Simulation summary

## Pr3Si2O8Cl (space group C2/c)
DFT (r2SCAN) results
bulk modulus divided by modulus of rigidity: 2.23
speed of longitudinal sound waves: 5.89 km s⁻¹
transverse sound velocity: 3.12 km s⁻¹
Debye-averaged speed of sound: 3.49 km s⁻¹
Debye temperature: 426 K
glass limit of κ_lat: 1.1 W/m·K

## MoTi2Mg (space group P4/mmm)
DFT (r2SCAN) results
shear modulus G: 37.5 GPa
Young's modulus: 99.7 GPa
Poisson ratio (ν): 0.33
calculated density: 5.06 g/cm³
incompressibility K: 90.8 GPa
AU: 0.89

## Al2Ba3As4 (space group Pnma)
r²SCAN+rVV10 results
electron band mass: 1.10 m_e

## NiBaIO6 (space group P312)
DFT (r2SCAN) results
abs(CQ) for Ni: 36.8 MHz
highest-frequency Ni NQR line: 18.6 MHz
EFG Vzz (I): 2.05 ×10²¹ V/m²
η of the EFG at I: 0.31
abs(CQ) for I: 34.2 MHz
highest-frequency I NQR line: 10.1 MHz

## In4Au2Ce (space group Pnma)
DFT (r2SCAN) results
DOS at the Fermi level (SOC included): 0.35 per eV per atom

## InPtTa6 (space group Pm-3)
DFT (r2SCAN) results
average partial charge on tantalum by Bader partitioning: 0.47 e
average partial charge on platinum by Bader partitioning: -2.10 e
average partial charge on indium by Bader partitioning: -0.74 e

## AgI (space group P6_3mc)
r²SCAN+rVV10 results
average QTAIM atomic volume of Ag: 21.6 Å3
average QTAIM atomic volume of I: 41.8 Å3

## Ti20Ge9Sb3 (space group Pm)
DFT (r2SCAN) results
cell volume per atom: 16.7 Å^3/atom

## VCr2Na2Se6 (space group C2/m)
DFT (r2SCAN) results
Cr magnetic moment: 2.92 Bohr magnetons
V magnetic moment: 1.55 Bohr magnetons

## CuCa2O2Cl2 (space group I4/mmm)
DFT (r2SCAN) results
net spin moment: 0.00 Bohr magnetons per atom

## Al2Cu3Ba (space group Cmcm)
DFT (r2SCAN) results
bare conduction-electron plasma energy Ep: 3.37 eV
lowest bare plasma energy over all polarisations: 2.88 eV
energy of the lowest plasmon mode: 11.02 eV
−ε1/ε2 at 633 nm: 0.08
fraction of incident sunlight absorbed by an opaque specimen: 41 %
fraction of daylight transmitted by a 10-nm-thick film: 27 %

## CaAgScSe3 (space group Cmcm)
DFT (r2SCAN) results
electron band mass: 0.93 m_e